Computed values

With r2SCAN+rVV10, we obtain for the reaction Cl* + H* → HCl(g) (recombinative desorption) at two bonded surface atoms (Si-Cl and Ge-H) on Si(110) surface with its remaining dangling bonds terminated by H (1.25 nm² cell) a TS distance between the Cl and H atoms that become bonded of 1.36 angstrom, a d(Ge–H) at the TS (bond cleaved) of 2.28 angstrom, a d(Si–Cl) at the TS (bond cleaved) of 2.53 angstrom and a lower bound on the imaginary mode frequency at the first-order saddle point of 123 cm-1.